First-principles data

r2SCAN's bands fitted to HSE06's (with spin-orbit coupling) predicts that HgBeTe2 in I-42d has a band gap of the bands used, in HSE06 with spin-orbit coupling of 1.59 eV.

r2SCAN's bands fitted to HSE06's (with spin-orbit coupling) gives ZnWO4 in P2/c a band gap of the bands used, in HSE06 with spin-orbit coupling of 4.39 eV.